Calculated properties

| Crystal | Space group | Case | Theory | Remark | Result |
|---|---|---|---|---|---|
| CoSi | P2_13 | free-standing (110) slab, 0.62 nm thick,, 12 atomic planes, Si termination top and bottom (cut 0.58 Å above the next Co/Si plane), top face with an ordered O layer of 3.7 nm⁻², 300 K, I ∥ [1-10] | RPBE on rescaled r2SCAN geometries | not checked against measurements; functionals differ widely on its moments | Sharvin conductance per unit width with E_F shifted by -0.2 eV 1.57 G₀/nm; Sharvin conductance per unit width with E_F shifted by -0.1 eV 2.38 G₀/nm; Sharvin conductance per unit width with E_F shifted by +0.1 eV 2.76 G₀/nm; Sharvin conductance per unit width with E_F shifted by +0.2 eV 2.98 G₀/nm |
| Ru diffusion along the Σ11 (113)[1-10] symmetric tilt grain boundary in fcc Ir | - | - | PBEsol | the same calculation in r2SCAN missed its lab check | relative energy of substitutional Ru, referenced to the most stable Ru state there 0.00 eV; E(Ru_Ir + V_Ir pair) − E(most stable Ru state there) 1.67 eV |
| cubic Sc2O3 | Ia-3 | N_O, spin-polarized, total moment 2 μB at charge state +3 and 1 μB at charge state +2 | r2SCAN | one charge is never the lowest (negative U) | generalized coordinate change ΔQ, charge states +3/+2 1.78 amu^½ Å; largest single-atom relaxation between charge states +3 and +2 0.16 Å |
| AlN(10-10) with one NH2 on each surface Al atom and one H on each surface N atom | - | Cl atom (bonded to Zr; one of 4 alike) of intact adsorbed ZrCl4, adsorbate coverage of 1.08 per nm² | PBEsol ΔSCF on r2SCAN+rVV10 geometries | its lab check passed, but had no case like this | Cl 2p3/2 BE (vs. E_vac of the adsorbate-free surface, one-point calibration to experiment) 202.50 eV |
| bilayer of GaSe-type GaInS2 (S-In-Ga-S from the bottom) on HfSe2 in AbC AccA stacking | - | stacking sequence read from the bottom up, capital letters denote anions, lattice-matched by strain | optB86b-vdW | not checked against measurements | calculated bandgap energy 0.47 eV |
| GaP | - | (V_P + N_P) complex, net charge +1 e | r2SCAN | such values missed their lab check, which had only other elements; one k-point can split like atoms by about 0.3 eV | defect-induced change in the 2p binding energy of one gallium atom 3.3 Å from the center of the defect (initial-state model, relative to the perfect crystal) 0.96 eV; defect-induced change in the 2p binding energy of one gallium atom 3.8 Å from the center of the defect (initial-state model, relative to the perfect crystal) 0.75 eV; defect-induced change in the 2p binding energy of one gallium atom 3.9 Å from the center of the defect (initial-state model, relative to the perfect crystal) 0.68 eV; defect-induced change in the 2p binding energy of one phosphorus atom 4.9 Å from the center of the defect (initial-state model, relative to the perfect crystal) 0.30 eV; average change in phosphorus 2p binding energy from its perfect-crystal value for 4 atoms 5.0 Å from the defect center (initial-state approximation) 0.23 eV; defect-induced change in the 2p binding energy of one phosphorus atom 5.7 Å from the center of the defect (initial-state model, relative to the perfect crystal) 0.22 eV |
| hydroxylated monoclinic ZrO2(-111) surface (4.5 bridging OH/nm²) | - | surface O atom (bonded to H and Zr; accepting an H bond from O; 0.3 Å above the adsorbate-free surface's top heavy atom) beside intact adsorbed CO2, adsorbate coverage of 0.75 per nm² | PBEsol ΔSCF on r2SCAN+rVV10 geometries | its lab check passed, but had no case like this; a bond of the surface opens | O 1s BE (vs. E_vac of the adsorbate-free surface, one-point calibration to experiment) 535.61 eV; E_B(O 1s) − E_B(substrate O 1s) 0.78 eV |
| aqueous-phase Ge–H bond breaking by the NH2O⁻ ion in GeH(GeH3)2-H (a molecular model of germanium) | - | 3 additional explicit H₂O, etchant at 1 mol L⁻¹, associative reaction path | PBE0-D3(BJ)/SMD//B3LYP-D4 | this method missed its lab check; the change with temperature is unreliable; ωB97M-V's barriers for Ge and SiGe are far above those from measured etch rates | log10 of the pseudo-first-order Eyring rate constant per bond in s⁻¹ at 80 °C and 1 mol/L etchant -5.9 |
| gaseous SiCl3(NiPr2) | - | name: trichloro(diisopropylamino)silane | G0W0@ωB97X-D3(BJ)//ωB97X-D3(BJ) | not checked against measurements | electron binding energy of occupied level 26, numbered downward from the highest with degenerate levels taken together 28.4 eV |
| β-Si3N4(0001) with 6.0 NH2 and 6.0 NH per nm² | - | etch step (*N)2(*NH)GeF + HF(g) + H2O(g) → (*N)2GeF2···*NH2 + H2O(g) (HF adding across the Ge-N back bond (to *NH), with H2O as the proton's relay; Ge in place of the reacting Si atom), 1.50 nm² cell | transition-state theory on HSE06-D3(BJ)//r2SCAN+rVV10 | r2SCAN+rVV10 missed its lab check on barriers; a proton is already shared or passed in the adsorbed state | log₁₀ of the surface reaction rate constant k (s⁻¹) from the adsorbed state at 25 °C -6.6 |
| amorphous Ga2O3 | - | O atom (bonded to 2 Ga; 3.79 Å from the defect) at interstitial H (charge +1; as a hydroxyl; nearest metals Ga at 2.4 Å, Ga at 2.7 Å, Ga at 3.1 Å, Ga at 3.3 Å and Ga at 3.3 Å) | r2SCAN | not checked against measurements; a learned potential made the glass; without the cell's charged background, about 0.2 eV higher per unit of positive charge; with the core hole its sign may differ | O 1s XPS binding energy shift (initial-state approximation) referenced to the mean of all O sites in the defect-free film -1.02 eV; initial-state oxygen 1s core-electron binding energy minus that of the same atom without the defect 0.06 eV |
| OH-terminated α-cristobalite SiO2(101) with 4.9 single Si-OH groups per nm² | - | band of the rock of CH3 bonded to C (the lower in wavenumber of 2 such; 4 modes per cell) at the reacting site after the step O-H* + Ru(EtCp)(dmpd) → O-Ru(dmpd)* + EtCpH (dmpd = 2,4-dimethylpentadienyl), cell area 1.6 nm² | PBEsol | such values missed their lab check in r2SCAN+rVV10; the product may have lower forms | intensity-weighted band center in the harmonic approximation 995 1/cm |
| monoclinic HfO2(010) sandwiched between TiN(001) electrodes | - | O atom (bonded to 1 Si at 1.68 Å, 2 Hf at 2.18 to 2.26 Å and 1 Ti at 2.34 Å; bonded to the added Si; 2.3 Å into the monoclinic HfO2(010) from the electrode's outer plane) at Si on Hf's site (3.1 Å into the monoclinic HfO2(010) from the electrode's outer plane) in a stack | PBEsol ΔSCF on r2SCAN geometries | atoms' shifts narrowly missed their lab check; one small model of the interface; the stack has a lower, rebuilt form; includes a wider rearrangement of the stack; the oxide's binding energies are probably too high | O 1s XPS peak position in binding energy (E_F = 0, calibrated to one measured peak) 532.69 eV |
| interstitial O close to the interfaces between SiO2 and both polar basal faces of 4H-SiC (model 3) | - | 1.0 Å into the amorphous SiO2 from interface 1, the Si face, (0001), of 4H-SiC against SiO2, bonded to 2 Si at charge 0, bonded to 2 Si at charge -2 | HSE06 | one site in one model; one charge is only metastable; the defect moves or rebonds away from this site; this method missed its lab check; includes rebonding | offset ΔQ of the potential energy minima in the configuration coordinate diagram, 0/-2 6.7 amu^½ Å |
| free-standing (-111) slab of monoclinic (P21/c) HfO2 with 6 cation layers | - | 1 Hf of the second cation layer replaced by Ca, with 1 O vacancy, per 44 Å² cell, no adsorbates | r2SCAN+rVV10 | not checked against measurements; includes a move of the O vacancy to the surface | minimum distance between Ca and the oxygen vacancy 4.82 Å |
| amorphous gallium-zinc oxide (1:1 Ga:Zn) | - | Zn atom (bonded to 4 O; to 5 O without the defect; 2.75 Å from the defect) at an O vacancy (charge +2; the missing O was bonded to 1 Ga and 3 Zn; nearest metals Ga at 2.1 Å, Zn at 2.7 Å, Zn at 2.8 Å, Zn at 2.9 Å and Ga at 3.2 Å) | r2SCAN | not checked against measurements; a learned potential made the glass; includes a lasting rearrangement of the glass; without the cell's charged background, about 0.2 eV higher per unit of positive charge; with the core hole its sign may differ | Zn 1s XPS binding energy shift (initial-state approximation) referenced to the mean of all Zn sites in the defect-free film -0.13 eV; initial-state zinc 1s core-electron binding energy minus that of the same atom without the defect -0.16 eV |
| amorphous gallium-zinc oxide (5:1 Ga:Zn) | - | Zn atom (bonded to 4 O; to 5 O without the defect; 3.71 Å from the defect) at an O vacancy holding one H (charge +1; as H on metal; the missing O was bonded to 3 Ga; nearest metals Ga at 1.6 Å, Ga at 2.0 Å, Ga at 3.0 Å, Ga at 3.1 Å and Zn at 3.3 Å) | LAK on r2SCAN geometries | such values missed their lab check; a learned potential made the glass; includes a lasting rearrangement of the glass | C_Q(⁶⁷Zn) -14.6 MHz |
| 4H-SiC | - | Cu_Si, 4H polytype, charge -3, on the Si site with 4 C at 1.89 to 1.90 Å, atom: C with 3 Si at 1.80 Å and 1 Cu at 2.04 Å, 2.0 Å from the defect | HSE06 ΔSCF on r2SCAN geometries | such values missed their lab check | C 1s binding energy shift with respect to the corresponding site in the pristine bulk -2.49 eV; C 1s core-level binding energy shift relative to the average over C sites in the perfect crystal -2.46 eV |
| p(2×2)-O on Ru(0001) at a quarter monolayer in hcp hollows | - | band of the Ru-O stretch of O bonded to Hf and three Ru (3 modes per cell) at the reacting site after the step Hf(NMe2)4 → Hf(NMe2)3* + NMe2*, cell area 1.0 nm² | rev-vdW-DF2 | the product may have lower forms | mean bond distance of the stretching bonds 2.099 Å |
| amorphous indium-gallium oxide (3:1 In:Ga) | - | In atom (neighbours O at 2.05, 2.08, 2.11, 2.13 and 2.33 Å; nearest metal Ga at 2.99 Å; 3.94 Å from the defect) at interstitial H (charge +1; as a hydroxyl; nearest metals In at 2.4 Å, In at 2.6 Å, In at 2.6 Å, In at 2.8 Å and In at 2.9 Å) | HSE06 ΔSCF on r2SCAN geometries | not checked against measurements; a learned potential made the glass; without the cell's charged background, about 0.2 eV higher per unit of positive charge | In 3d XPS binding energy shift vs. the mean over In atoms in the defect-free film 0.46 eV |
| gaseous Hf(iPr)Cl3 | - | name: trichloro(isopropyl)hafnium | CCSD(T)//ωB97X-D3(BJ) | not checked against measurements | ionization energy without geometry relaxation 9.44 eV; adiabatic ionisation energy 8.66 eV; EA_v 0.06 eV; electron affinity (adiabatic) 0.77 eV; E(neutral) − E(anion) at the anion's equilibrium geometry 1.74 eV |
| Al3Ni2 | P-3m1 | Fe solute, chemical potentials bounded by the elemental phases or spontaneous vacancy formation, competing compounds not considered | optB86b-vdW on r2SCAN geometries | the same calculation in r2SCAN missed its lab check; this route is in doubt | Q (V_Ni mechanism, equilibrium, Ni-rich, from the most stable site) 4.85 eV; Q (V_Ni mechanism, equilibrium, Al-rich, from the most stable site) 3.02 eV |
| coherent, periodic (001) multilayer of perovskite-phase SrTiO3 and SrHfO3 | - | 1+3 cation planes per period, relaxed, P1c1, axes of the pseudocubic cell with a ≤ b | PBEsol | the same calculation in PBEsol on the r2SCAN+rVV10 structure missed its lab check | optical relative permittivity parallel to a 4.64; ε_∞ along b 4.64; high-frequency relative permittivity parallel to the c axis 4.71 |
| MoBr4 on the (110) surface of molybdenum precovered with 10.7 oxygen atoms per nm² | - | surface cell area 1.12 nm² | optB88-vdW//rev-vdW-DF2 | the same calculation in rev-vdW-DF2 missed its lab check on clean surfaces; a bond is so stretched that an adsorbate may be little more than its pieces; the layer rearranges into a higher form than its reference, and a lower one may exist; it may split as it lands; the layer has a lower arrangement that the search missed | adsorption energy E_ads (negative = bound) -2.92 eV |